Simulation summary

[DFT (PBEsol)] HfTa2N (P4/nmm) (remark: without LO-TO splitting): highest optical phonon frequency at Γ = 578 cm⁻¹
[vdW-DF3-opt1] BiCu, sheet: D(E) averaged from about 0.4 eV below to about 0.4 eV above EF = 0.342 states/eV per atom
[PET-MAD-S 1.6 (machine-learned potential)] Cu2CdSiS4 (I-42m): compression modulus = 75 GPa
[DFT-LDA] Ti2IrPtCu2Al2 (P-4m2): D(E) averaged from about 0.4 eV below to about 0.4 eV above EF = 0.547 states/eV per atom